V5Se2S2 [C2/m] by DFT-HSE06 → calculated energy band gap 0.0 eV
Tl2InN3O6 [C2] by DFT-HSE06 → calculated energy band gap 2.5 eV